DFT results

When Si located at the Σ5 (001) twist grain boundary of fcc Rh (A = 0.72 nm² per solute) is calculated with DFT-PBEsol (remark: the same calculation in r2SCAN missed its lab check), the segregation energy from a substitutional site in bulk Rh (negative if bound) (most stable site) is -0.57 eV.